According to r²SCAN shifted to the HSE06 gap, CuZnSi2O6 (C2/c) has a 589 nm refractive index along an indicatrix axis inclined at 13° to a of 1.68, a refractive index n along [010] at λ = 589 nm of 1.69 and an index of refraction at 589 nm for light polarized 35° from the c-axis of 1.75. At the r²SCAN shifted to the HSE06 gap level, CdSiN2 (No. 33) shows an index of refraction along a at a wavelength of 589 nm of 2.23, a refractive index n along [010] at λ = 589 nm of 2.31 and a refractive index n in the crystallographic c direction at λ = 589 nm of 2.29. At the r²SCAN shifted to the HSE06 gap level, santarosaite (CuB2O4) shows an ordinary index n_o at 589 nm (E ⊥ c) of 1.81 and a refractive index n in the crystallographic c direction at λ = 589 nm of 1.76. Measurements on CuB2O4 (I-42d) find a refractive index of 1.75 (at 589 nm). According to r²SCAN+rVV10 shifted to the HSE06 gap, BiSr2SbS5 (No. 36) has an index of refraction along a at a wavelength of 589 nm of 3.82, a refractive index n along [010] at λ = 589 nm of 4.00 and a refractive index n in the crystallographic c direction at λ = 589 nm of 3.67. According to r²SCAN shifted to the HSE06 gap, Co3(C4O4)2(OH)2 (No. 12) has a 589 nm refractive index along an indicatrix axis inclined at 26° to a of 1.70, a refractive index n along [010] at λ = 589 nm of 1.74 and an index of refraction at 589 nm for light polarized 26° from the c-axis of 1.87. At the r²SCAN+rVV10 shifted to the HSE06 gap level, CrPSe3S (No. 12) shows a refractive index n in the crystallographic c direction at λ = 589 nm of 2.94, a RI (589 nm, ⊥ bc plane) of 3.84 and a refractive index n along [010] at λ = 589 nm of 4.12. According to r²SCAN+rVV10 shifted to the HSE06 gap, Zn5In2Te8 (I-4m2) has an ordinary index n_o at 589 nm (E ⊥ c) of 3.25 and a refractive index n in the crystallographic c direction at λ = 589 nm of 3.18. At the r²SCAN+rVV10 shifted to the HSE06 gap level, AgH2Cl4 (P-1) shows a 589 nm refractive index along an indicatrix axis inclined at 4° to a of 0.88, an index of refraction at 589 nm for light polarized 4° from the c-axis of 1.73 and a refractive index at 589 nm nearly normal to the ac plane of 1.79. According to r²SCAN shifted to the HSE06 gap, HfLi2K2S4 (No. 12) has a refractive index n in the crystallographic c direction at λ = 589 nm of 2.23, a RI (589 nm, ⊥ bc plane) of 2.34 and a refractive index n along [010] at λ = 589 nm of 2.43. At the r²SCAN+U shifted to the HSE06 gap level, FeCaGe2O6 (No. 14) shows a refractive index n along [010] at λ = 589 nm of 1.90, a n(589 nm) nearly ⊥ ab of 1.90 and a 589 nm refractive index along an indicatrix axis inclined at 8° to a of 1.93. According to r²SCAN+rVV10 shifted to the HSE06 gap, URbI4 (No. 12) has a 589 nm refractive index along an indicatrix axis inclined at 21° to a of 1.98, an index of refraction at 589 nm for light polarized 36° from the c-axis of 2.00 and a refractive index n along [010] at λ = 589 nm of 2.62. At the r²SCAN shifted to the HSE06 gap level, YCeNa2S4 (No. 10) shows an index of refraction at 589 nm for light polarized perpendicular to the ab-plane of 2.04, an index of refraction along a at a wavelength of 589 nm of 2.16 and a refractive index n along [010] at λ = 589 nm of 2.16. At the r²SCAN+rVV10 shifted to the HSE06 gap level, Sn2BaTe3 (No. 164) shows an ordinary index n_o at 589 nm (E ⊥ c) of 5.83 and a refractive index n in the crystallographic c direction at λ = 589 nm of 5.07. At the r²SCAN+rVV10 shifted to the HSE06 gap level, C13H14N2O2 (P-1) shows a 589 nm refractive index along an indicatrix axis inclined at 44° to a of 1.62, an index of refraction at 589 nm for light polarized 20° from the c-axis of 1.79 and a refractive index at 589 nm for light polarized at 18° to b of 1.83. At the r²SCAN shifted to the HSE06 gap level, PmLiSe2 (No. 166) shows an ordinary index n_o at 589 nm (E ⊥ c) of 2.73 and a refractive index n in the crystallographic c direction at λ = 589 nm of 2.59. At the r²SCAN shifted to the HSE06 gap+SOC level, HfGaBiO5 (No. 15) shows an index of refraction at 589 nm for light polarized 19° from the c-axis of 2.25, a refractive index n along [010] at λ = 589 nm of 2.36 and a 589 nm refractive index along an indicatrix axis inclined at 43° to a of 2.37.